Computed values

ordered Mo0.25W0.75Te2, two-dimensional crystal | GGA-PBEsol | mean distance to the nearest neighbour 2.736 Å | height between the outermost atoms 4.187 Å | lattice constant a 6.881 Å | lattice constant b 12.50 Å | mean distance from Mo to its 8 nearest neighbours 2.774 Å | mean distance from W to its 8 nearest neighbours 2.775 Å
thortveitite-type V2Zn2O7(110) slab, 5.0 Å film | r²SCAN | mean distance to the nearest neighbour 1.768 Å | distance between the film's outermost nuclei 4.167 Å | shortest distance between two atoms 1.708 Å
monoclinic ScYN2(010) slab (space group C2/m), 8.3 Å film | GGA-PBEsol | mean distance to the nearest neighbour 2.176 Å | distance between the film's outermost nuclei 6.589 Å | shortest distance between two atoms 2.047 Å
tetragonal Ni2SrAs2(100) slab (space group I4/mmm), 8.3 Å film | GGA-PBE | mean distance to the nearest neighbour 2.478 Å | distance between the film's outermost nuclei 6.806 Å | shortest distance between two atoms 2.296 Å
hexagonal ordered Ta0.5Nb0.5N(11-20) slab (space group P-6m2), 10.3 Å film | GGA-PBEsol | mean distance to the nearest neighbour 2.115 Å | distance between the film's outermost nuclei 8.821 Å | shortest distance between two atoms 2.001 Å
monoclinic Al4Ni3(001) slab (space group C2/m), 4.5 Å film | GGA-PBEsol | mean distance to the nearest neighbour 2.379 Å | distance between the film's outermost nuclei 2.861 Å | shortest distance between two atoms 2.370 Å
tetragonal ordered CdS0.5Se0.5(100) slab (space group P4/nmm), 4.0 Å film | r²SCAN | mean distance to the nearest neighbour 2.548 Å | distance between the film's outermost nuclei 2.490 Å | shortest distance between two atoms 2.495 Å
CsCl-type PbLi(110) slab, 17.6 Å film | GGA-PBE | mean distance to the nearest neighbour 3.049 Å | distance between the film's outermost nuclei 15.19 Å | shortest distance between two atoms 3.016 Å
w-BN(11-20) slab, 12.8 Å film | GGA-PBE | mean distance to the nearest neighbour 1.527 Å | distance between the film's outermost nuclei 11.41 Å | shortest distance between two atoms 1.418 Å
rhombohedral Mg(10-11) slab (space group R-3m), 11.0 Å film | GGA-PBE | mean distance to the nearest neighbour 3.139 Å | distance between the film's outermost nuclei 9.157 Å | shortest distance between two atoms 3.135 Å
β-FeB (space group Pnma), (010) surface, 4.4 Å film | GGA-PBE | mean distance to the nearest neighbour 1.930 Å | distance between the film's outermost nuclei 2.889 Å | shortest distance between two atoms 1.781 Å
CdI2-type PtO2, two-dimensional crystal, 2 layers | r²SCAN+D3(BJ) | mean distance to the nearest neighbour 2.034 Å | height between the outermost atoms 6.036 Å | mean spacing of the layers 4.151 Å
trigonal RuRe(10-10) slab (space group P-3m1), 7.1 Å film | GGA-PBE | mean distance to the nearest neighbour 2.639 Å | distance between the film's outermost nuclei 5.346 Å | shortest distance between two atoms 2.630 Å
rhombohedral GaTe (space group R3m), two-dimensional crystal, 2 layers | PBE+D3(BJ) | mean distance to the nearest neighbour 2.565 Å | height between the outermost atoms 13.32 Å | mean spacing of the layers 8.302 Å
rhombohedral GaBAs2(11-20) slab (space group R3m), 5.5 Å film | GGA-PBEsol | mean distance to the nearest neighbour 2.154 Å | distance between the film's outermost nuclei 4.490 Å | shortest distance between two atoms 2.044 Å
trigonal HfBaS3(11-20) slab (space group P3m1), 6.7 Å film | GGA-PBEsol | mean distance to the nearest neighbour 2.512 Å | distance between the film's outermost nuclei 6.470 Å | shortest distance between two atoms 2.290 Å
trigonal In3PAsSb(11-20) slab (space group P3m1), 8.7 Å film | GGA-PBEsol | mean distance to the nearest neighbour 2.611 Å | distance between the film's outermost nuclei 7.688 Å | shortest distance between two atoms 2.516 Å
Co2ThAs2, film with its surfaces parallel to the (100) planes, about 8 Å thick (on the ordered crystal's own axes), with Ru for the outermost Co | GGA-PBEsol | mean distance to the nearest neighbour 2.435 Å | height between the outermost atoms 6.823 Å | distance from a replaced site to the nearest atom of the rest of the film 2.428 Å
MnLaAs, film with its surfaces parallel to the (100) planes, about 8 Å thick (on the ordered crystal's own axes), with Pr for the outermost La | GGA-PBEsol | mean distance to the nearest neighbour 2.508 Å | height between the outermost atoms 6.062 Å | distance from a replaced site to the nearest atom of the rest of the film 2.838 Å
trigonal Mo2W(0001) slab (space group P-3m1), 8.2 Å film | r²SCAN | mean distance to the nearest neighbour 2.583 Å | distance between the film's outermost nuclei 6.797 Å | shortest distance between two atoms 2.465 Å
damiaoite (In2Pt), (111) surface plane, 3.7 Å film | GGA-PBE | mean distance to the nearest neighbour 2.765 Å | distance between the film's outermost nuclei 1.639 Å | shortest distance between two atoms 2.765 Å
LaFeSi, (100) film, about 8 Å thick (on the ordered crystal's own axes), with Li for the outermost La | GGA-PBEsol | mean distance to the nearest neighbour 2.358 Å | height between the outermost atoms 5.830 Å | distance from a replaced site to the nearest atom of the rest of the film 2.540 Å
chalcopyrite GaAgSe2(110) slab, 6.4 Å film | GGA-PBE | mean distance to the nearest neighbour 2.443 Å | distance between the film's outermost nuclei 5.072 Å | shortest distance between two atoms 2.336 Å
tetragonal BiPb(110) slab (space group P4/mmm), 7.5 Å film | GGA-PBE | mean distance to the nearest neighbour 3.444 Å | distance between the film's outermost nuclei 4.847 Å | shortest distance between two atoms 3.411 Å